Calculated properties

According to MEAM (force field), Fe₃Co₂ in Fmmm, no. 69 (biaxial ε_∥ = +1%, (100) plane) has an average volume per atom of 11.5 Å³ per atom.
According to PET-OMAD-S (machine-learned potential), AlBN₂ in P3m1, no. 156 (biaxial ε_∥ = -1%, (0001) plane) (remark: without LO-TO splitting) has a highest optical phonon frequency at Γ of 1150 cm⁻¹.
At the PBEsol0 level, Sc3GaO6 in R3 shows a computed minimum vertical band gap of 6.978 eV.
At the MACE-MPA-0 (machine-learned potential) level, TeMoO₆ in P4mm, no. 99 shows a lowest zone-center optical phonon frequency (negative if imaginary) of -98.75 cm⁻¹.
At the GGA-PBE level, TlInP2 in R3m (-1% biaxial strain in the (11-20) plane) (remark: without LO-TO splitting) shows a highest optical phonon frequency at Γ of 306 cm⁻¹.
According to PBE+U, K₃MnF₇ in P4/mbm, no. 127 has a total magnetic moment per atom of 0.27 μB per atom.
At the PBE0 level, Al2NP in R3m (Pm order with 50% unlike pairs) shows a computed energy gap of 0.96 eV.
According to r²SCAN, MoSiC₂ in P4̄m2, no. 115 has a ΔH_f of 0.36 eV atom⁻¹.
At the SevenNet-l3i5 (machine-learned potential) level, pyrite-type IrO₂ shows an arithmetic mean of the Voigt and Reuss shear moduli of 105.0 GPa, a Hill Young's modulus E_H of 281.3 GPa, a C11 of 425.3 GPa, a C12 of 224.3 GPa, a C44 of 108.2 GPa and a Poisson's ratio (Hill) of 0.339.
According to RPBE, CuO in P4₂/mmc, no. 131 (at the lattice parameters of AgO) has an electronic DOS in a window of about ±0.2 eV centered on the Fermi energy of 0.629 states/eV per atom, an avg. Fermi velocity v_F of 2.698 10⁵ m/s, a C11 of 31.70 GPa, a C12 of 14.27 GPa, a C13 of -14.55 GPa and a C33 of 102.2 GPa.
At the SevenNet-0 (machine-learned potential) level, ordered PdNiSi₀.₅Ge₁.₅ in Pm, no. 6 (biaxial ε_∥ = -1%, (001) plane) shows an average volume per atom of 14.6 Å³ per atom.
At the r²SCAN+rVV10+SOC level, PbMgSeTe in R3m, no. 160 shows an average volume per atom of 32.2 Å³ per atom.
According to GGA-PBEsol, FePd in P6₃/mmc, no. 194 ((0001) biaxial strain, ε_∥ = +2%, ε_⊥ = 0) (remark: doubtful) has a strain energy E_s of 13.66 meV per atom.
According to PBEsol0, ordered Sn₀.₅Ge₀.₅S₀.₂₅Se₀.₇₅ in Pm, no. 6 (at p = 3 GPa) has a computed minimum vertical band gap of 1.876 eV.
According to DFT-LDA, TiWCr2C2 in P4mm (+0.75% uniaxial strain along [110]) has an electronic DOS in a window of about ±0.2 eV centered on the Fermi energy of 0.607 states/eV per atom.
At the GGA-PBE level, Pt₃PdGeSi₃ in Pm, no. 6 (biaxial ε_∥ = +1.5%, (010) plane) shows a largest Ge–ligand distance in the first coordination shell of 2.947 Å and a lattice strain Δd/d_0 of the (010) planes of -1.738 %.
According to rev-vdW-DF2, Sb₄NCl in P3m1, no. 156 has a computed energy gap of 0.00 eV.
At the SevenNet-0 (machine-learned potential) level, KScHf2O6 in Amm2 shows an average volume per atom of 14.0 Å³ per atom.
According to rev-vdW-DF2, L10 CoNi in P4/mmm, no. 123 (at p = 15 GPa) has an average volume per atom of 10.0 Å³ per atom.
At the DFT-LDA level, GaAlBi2 in P-4m2 (-1% uniaxial strain along [001]) shows a strain energy E_s of 0.409 meV per atom and a longitudinal stress in uniaxial tension (+) or compression (−) of -0.442 GPa.
According to DFT-LDA, LiAg₃O₂ in Pn3̄m, no. 224 has a computed energy gap of 0.00 eV.
At the GGA-PBEsol level, ordered CdS₀.₇₅Se₀.₂₅ in P3m1, no. 156 shows a bulk modulus B of 59 GPa.
According to GGA-PBEsol, SiO₂ in Ima2, no. 46 has a ΔH_f of -2.88 eV atom⁻¹. Experimentally, SiO2 (phase not stated) has a formation enthalpy of -910.7 kJ/mol (298 K).
At the GGA-PBE level, VCo₂NiSi₂ in Pmc2₁, no. 26 ((001) biaxial strain, ε_∥ = +2.4%, ε_⊥ = 0) shows an average nearest-neighbor distance of 2.344 Å, a min. Co–1NN distance of 2.255 Å and a largest Co–ligand distance in the first coordination shell of 2.327 Å.
According to GGA-PBEsol, anatase-type ZrO₂ in I4₁/amd, no. 141 (biaxial ε_∥ = +2%, (001) plane) has a lattice strain Δd/d_0 of the (001) planes of -2.445 %.
According to optB88-vdW, HfVAlC in P3m1, no. 156 (P3m1-type order, 50% pairs of dissimilar atoms) has an electronic DOS in a window of about ±0.4 eV centered on the Fermi energy of 0.513 states/eV per atom.
According to GGA-PBEsol, ordered PbHf₀.₅Ti₀.₅O₃ in Pmm2, no. 25 (-1% [010] uniaxial strain) has a unit-cell edge length a of 4.021 Å, a lattice constant b of 7.856 Å, a cell parameter along the c axis of 4.202 Å, a D_calc of 9.217 g/cm3, an average nearest-neighbor distance of 2.038 Å and a min. Ti–1NN distance of 1.773 Å.
According to r²SCAN+rVV10, Sr2ZrTiO6 in P4mm (remark: doubtful) has a hole effective mass (harmonic mean over directions) of 1.396 m_0.
At the AM05 level, RuCoSi₄ in P4/mmm, no. 123 shows an electronic DOS in a window of about ±0.2 eV centered on the Fermi energy of 0.411 states/eV per atom.
According to EAM (force field), NiAg in R3̄m, no. 166 has a lowest zone-center optical phonon frequency (negative if imaginary) of 94.16 cm⁻¹.
At the GGA-PBE level, ScN in Fm3̄m, no. 225 shows a N(E_F) of 0.021 states/eV per atom.
According to MACE-MPA-0 (machine-learned potential), TaCo₆Ge₆ in P6/mmm, no. 191 has an arithmetic mean of the Voigt and Reuss shear moduli of 81.03 GPa, a Hill Young's modulus E_H of 213.7 GPa, a C11 of 307.9 GPa, a C12 of 147.1 GPa, a C13 of 115.9 GPa and a C33 of 396.9 GPa.